Calculated properties

Within r2SCAN+rVV10, the tin bromide SnBr2 (space group P42/mnm, tetragonal) is found to have a formation energy of -1.0 eV per atom. In experiments on SnBr2 (Pnma), the formation enthalpy is -63.6 kcal/mol, or -0.919 eV/atom (single crystal, 298 K).
MgAl2SnO6 (space group P-3m1) was studied in RPA@r2SCAN, where its formation energy equals -2.7 eV per atom.
GaIn3N2Sb2 (space group Pm, monoclinic) was studied in rev-vdW-DF2, where its formation energy equals 0.0 eV per atom.
Within r²SCAN, the palladium silicide Pd3Si4 (space group C2/m, monoclinic) is found to have a formation energy of -0.3 eV per atom.
Within optB86b-vdW, HfCr3N2 (space group P4mm) (remark: doubtful: it includes the strain energy of another functional's geometry) is found to have a formation energy of -0.8 eV per atom.
Within r²SCAN, the iron indium germanide Fe6InGe (space group P4/mmm, tetragonal) is found to have a formation energy of 0.0 eV per atom.
Within MS1, intermetallic Ti8NiHg3 (space group P4/mmm, tetragonal) (remark: doubtful: it includes the strain energy of another functional's geometry) is found to have a formation energy of -0.2 eV per atom.
Within PET-OMat-S (machine-learned potential), intermetallic Mn2Mg5Ga (space group Pbam, orthorhombic) is found to have a formation energy of 0.1 eV per atom.
intermetallic VCo4Ga3 (space group I4/mmm, tetragonal) was studied in GGA-PBEsol, where its formation energy equals -0.4 eV per atom.
MgMoS4 (space group P2/c) was studied in GGA-PBEsol, where its formation energy equals -0.6 eV per atom.
intermetallic Au3Ag2Zn (space group Cmmm, orthorhombic) was studied in GGA-PBEsol, where its formation energy equals -0.1 eV per atom.
Within r2SCAN+D3(BJ), the barium hafnium selenide Ba4Hf3Se10 (space group I4/mmm, tetragonal) is found to have a formation energy of -1.9 eV per atom.
intermetallic MnFe8Pt (space group Cmmm, orthorhombic) was studied in GGA-PBEsol, where its formation energy equals 0.0 eV per atom.
CsRbAs2O5 (space group P1, triclinic) was studied in r²SCAN (remark: doubtful: it includes the strain energy of another functional's geometry), where its formation energy equals -1.6 eV per atom.
AgSnAs (space group C2) was studied in OFR2, where its formation energy equals 0.1 eV per atom.
GdPd2Al3 (space group P6/mmm) was studied in SevenNet-l3i5 (machine-learned potential), where its formation energy equals -0.9 eV per atom.
the lanthanum iron mercury oxide La2FeHgO6 (space group R-3, rhombohedral) was studied in r²SCAN, where its formation energy equals -2.4 eV per atom.
intermetallic PdCoIn4 (space group P4/mmm, tetragonal) was studied in GGA-PBEsol, where its formation energy equals -0.2 eV per atom.
Within DFT-LDA, intermetallic Rh3Ni2Cu (space group P3m1, trigonal) (remark: doubtful: it includes the strain energy of another functional's geometry) is found to have a formation energy of 0.1 eV per atom.
Within rVV10, C2H4N2S2 (space group P21/c, monoclinic) is found to have a formation energy of 0.0 eV per atom.
intermetallic IrRhNiAg (space group Cmm2, orthorhombic) was studied in optPBE-vdW (remark: doubtful: it includes the strain energy of another functional's geometry), where its formation energy equals 0.3 eV per atom.
the iridium platinum silicide IrPt2Si4 (space group C2/m, monoclinic) was studied in PET-OMAD-S (machine-learned potential), where its formation energy equals -0.6 eV per atom.
Within DFT-LDA, the nickel selenide Ni3Se4 (space group R-3m, rhombohedral) (remark: doubtful: it includes the strain energy of another functional's geometry) is found to have a formation energy of -0.2 eV per atom.
HfZr3S6Se2 (space group P3m1, trigonal) was studied in HSE (remark: doubtful: it includes the strain energy of another functional's geometry), where its formation energy equals -1.7 eV per atom.